Computed values

Within DFT-r2SCAN, Ni2Pa3B2N3 in I4/mmm (remark: the magnetic order is undecided) is found to have a net magnetization of 0.07 μ_B/atom. Within DFT-r2SCAN, Sm2MgPtO6 in P21/c (remark: 4f moments left out) is found to have a net magnetization of 0.00 μ_B/atom. the Pd-In-Sn compound PdInSn2 in Cmce was studied in r2SCAN+rVV10, where its net magnetization equals 0.00 μ_B/atom. the Ca-Au compound CaAu in Cmcm was studied in r2SCAN+rVV10, where its net magnetization equals 0.00 μ_B/atom.